| crystal | space group | case | method | remark | result |
|---|---|---|---|---|---|
| reaction AlH* → Al* + H* on Al/Cu-terminated η2-CuAl(001) (axes b < c < a) | - | - | RPBE//rev-vdW-DF2 | this method puts whole depositions too far uphill | ΔE_rxn (species adsorbed separately) 0.15 eV |
| Al(CH3)2Cl* → Al(CH3)2* + Cl* on Ir-precovered Al/Ir-terminated IrAl(110) (15.6 Ir/nm²) | - | surface cell area 1.02 nm² | optB88-vdW//rev-vdW-DF2 | the same calculation in rev-vdW-DF2 missed its lab check on clean surfaces' barriers; a bond is so stretched that an adsorbate may be little more than its pieces; an adsorbed state may be short-lived; it may split as it lands; the barrier may be far too high, as the path may not begin at the reactant's lowest pose | intrinsic activation energy of the surface step, from the adsorbed reactant 0.33 eV |
| a 2-atom Nb cluster on bare α-Al2O3(0001) | - | lowest flat-lying form | r2SCAN+rVV10 | - | shortest intracluster Nb–Nb distance 2.46 Å; shortest bond length to surface O 2.17 Å; total Bader charge of the cluster 1.28 e; total Hirshfeld spin moment of the cluster 3.0 μB; cluster–substrate binding energy excluding the relaxation of the detached cluster (positive = bound) 5.16 eV |
| H interstitial near the o-HfO2(100)/a-SiO2 interface | - | 6.4 Å into the amorphous SiO2 from interface 1, bonded to 1 O at charge +1, bonded to 1 Si at charge -1, Fermi level at the VBM of orthorhombic HfO2, against H2 molecules | r2SCAN | one site in one model; not checked against measurements | defect formation energy in charge state +1 -1.60 eV |
| clean Co(0001) | - | surface Co atom (bonded to H and 9 Co; 0.1 Å above the adsorbate-free surface's top heavy atom) beside intact adsorbed SiH(NMe2)3, adsorbed at an areal density of 1.19/nm² | RPBE ΔSCF on r2SCAN+rVV10 geometries | its lab check passed, but had no case like this; its calibration, in a metal, may not carry over; at best metastable, as a reacted form is lower; about the mean of a spin-split line | Co 2p3/2 core-level binding energy (CLBE, Fermi-level reference, aligned to one measured peak) 778.16 eV |
| TiAl3 | I4/mmm | tI8 D0₂₂, stretched along [100] under uniaxial stress | r2SCAN | this method missed its lab check | ideal tensile strength (first maximum of the true stress) 17.8 GPa; ideal strength normalized by Young's modulus 0.107 |
| aqueous cleavage of the Sn-O bond of Sn(OH)3-OGa(OH)2(H2O) (a cluster model of an oxide of In, Ga, Zn or Sn, such as IGZO or ITO) by water | - | neat H₂O, hydrolytic route, 3 added explicit H₂O | r2SCAN-D4/SMD//B3LYP-D4 | this method missed its lab check; the change with temperature is unreliable; the metal has fewer neighbors than in many solids, so may react far more easily than its film; the metal may hold too few waters; ωB97M-V's barriers on metals are below measured ones; forms with a further bridge, which can be much lower, were left out | log10(k_Eyring/s⁻¹) per bond at 80 °C in pure water 4.9; log10(k_Eyring/s⁻¹) per bond at 160 °C in pure water 6.3 |
| β-Ga2O3 | - | vacancy–Hf complex (VGa–HfGa), lowest-energy configuration for each charge state | HSE06 | not checked against measurements | P_min (q = -2, E_F at VBM), lowest principal value of the elastic dipole tensor P_ij (P > 0 for expansion) 1.7 eV; second-largest principal value of the elastic dipole tensor P_ij at q = -2 with the Fermi level at the valence band edge (positive sign for expansion) 10.0 eV; elastic dipole tensor, max. principal value (q = -2, E_F at VBM, > 0 for expansion) 18.4 eV |